## Al$_{2}$Ga$_{4}$SbAs$_{5}$ (space group Cm, no. 8)
optB88-vdW results
remark: doubtful: it includes the strain energy of another functional's geometry
alloy formation enthalpy from the Cm parent compounds Ga$_{2}$AlSb$_{3}$ and Ga$_{2}$AlAs$_{3}$: 14.61 meV/atom